La2CH2 in I-4m2
functional: SevenNet-l3i5+D3(BJ) (machine-learned potential)
formation enthalpy: -0.1 eV atom⁻¹

RuIrNiAl3 in P4mm
functional: PBEsol
remark: doubtful: it includes the strain energy of another functional's geometry
formation enthalpy: -0.8 eV atom⁻¹

Hf2TiNbN4 in R3m
functional: PET-OMAD-S (machine-learned potential)
formation enthalpy: -1.7 eV atom⁻¹

ZrSi2CGe2 in Imm2
functional: PBEsol
remark: doubtful: it includes the strain energy of another functional's geometry
formation enthalpy: 0.1 eV atom⁻¹

MoNbS2Se2 in P3m1
functional: PBE+D3(BJ)
formation enthalpy: -0.9 eV atom⁻¹

Cd3ZnTe2Se2 in Pm
functional: r²SCAN
remark: doubtful: it includes the strain energy of another functional's geometry
formation enthalpy: -0.7 eV atom⁻¹

ScNbO4 (scandium niobate) in P-4m2
functional: r²SCAN
formation enthalpy: -3.3 eV atom⁻¹

Ba4GeSeTe4 in R3m
functional: PBEsol
formation enthalpy: -1.4 eV atom⁻¹

Cd3Cu3P4 in P-42m
functional: PBEsol
remark: doubtful: it includes the strain energy of another functional's geometry
formation enthalpy: 0.2 eV atom⁻¹

CsNaClI in R3m
functional: PBE
formation enthalpy: -1.7 eV atom⁻¹

CsBaCrO3 in Cmce
functional: PBE+U
formation enthalpy: -2.2 eV atom⁻¹

PbGe4Se5 in I4/mmm
functional: PBEsol
formation enthalpy: -0.3 eV atom⁻¹

GaB2P3 in P3m1
functional: MS2
remark: doubtful: it includes the strain energy of another functional's geometry
formation enthalpy: -0.2 eV atom⁻¹

ordered Sc0.5In0.5N in Cm
functional: BLYP
formation enthalpy: -0.9 eV atom⁻¹

SnO (stannous oxide) in Fm-3m
functional: LDA
remark: doubtful: it includes the strain energy of another functional's geometry
formation enthalpy: -1.0 eV atom⁻¹
lab value: SnO (tetragonal, P4/nmm): formation enthalpy = -286 kJ/mol

BaCrSTe in Pmm2
functional: PBE
remark: doubtful: it includes the strain energy of another functional's geometry
formation enthalpy: -1.0 eV atom⁻¹

yavapaiite-type BaSnP2O8
functional: PBEsol
formation enthalpy: -2.5 eV atom⁻¹

SnC7 in Cm
functional: PBE
remark: doubtful: it includes the strain energy of another functional's geometry
formation enthalpy: 0.7 eV atom⁻¹

rock-salt barium selenide
functional: rSCAN
formation enthalpy: -2.4 eV atom⁻¹
lab value: formation enthalpy = -89 kcal/mol (298.15 K)

Yb2SnTiO6 in P4/mmm
functional: MACE-MPA-0 (machine-learned potential)
formation enthalpy: -2.8 eV atom⁻¹

K3NaTe2O6 in P-3
functional: optB88-vdW
remark: doubtful: it includes the strain energy of another functional's geometry
formation enthalpy: -1.7 eV atom⁻¹

Zn3SeTe2 in P3m1
functional: PBEsol
formation enthalpy: -0.5 eV atom⁻¹

NiB (nickel monoboride) in Pnma
functional: PBEsol
formation enthalpy: -0.3 eV atom⁻¹
lab value: NiB (orthorhombic, Cmcm): formation enthalpy = -0.24 eV/atom (298 K)

SnHfGe2 in R3m
functional: PBE
formation enthalpy: 0.3 eV atom⁻¹